In4P3Sb (space group P1, triclinic), tin substitutional on antimony, 1 of 4 replaced
functional: PBEsol
remark: doubtful
total magnetization of the cell: 0.389 μB
largest single-site spin moment (m_max): 0.052 μB

CuMg2TeO6 (space group P1, triclinic), neutral vacant oxygen site (site 6 of 6), 30-site supercell
functional: r2SCAN
total magnetization of the cell: 3 μB
largest single-site spin moment (m_max): 0.698 μB

beta-CaB4O7, cadmium substitutional on boron (site 2 of 2), 1 of 16 replaced
functional: PBEsol
total magnetization of the cell: 1 μB
largest single-site spin moment (m_max): 0.207 μB

uranium molybdenum boride UMoB4 (space group Cmmm, orthorhombic), tantalum substitutional on uranium, 1 of 4 replaced
functional: LDA
remark: doubtful
total magnetization of the cell: 0.000 μB

calcium scandium nickel oxide CaSc4NiO8 (space group R3m, rhombohedral), chlorine substitutional on oxygen (next to 1 Ni and 3 Sc), 1 of 16 replaced
functional: r²SCAN+rVV10
total magnetization of the cell: 3 μB
largest single-site spin moment (m_max): 1.664 μB

magnesium aluminum tantalum nitride Mg2AlTaN4 (space group Pmn21, orthorhombic), carbon substitutional on nitrogen (site 3 of 3), 1 of 16 replaced
functional: PBEsol
total magnetization of the cell: 1 μB
largest single-site spin moment (m_max): 0.396 μB

Li2H4O2BrI (space group Pmm2), neutral H vacancy (site 1 of 2), 40-atom cell
functional: r2SCAN
remark: doubtful: the cell isn't fully relaxed
total magnetization of the cell: 0.999 μB
largest single-site spin moment (m_max): 0.376 μB

Na2MnZrSe4 (space group P2/m), neutral Zr interstitial, 32-atom cell
functional: r2SCAN
remark: not the ground state
total magnetization of the cell: 16.06 μB
largest single-site spin moment (m_max): 4.524 μB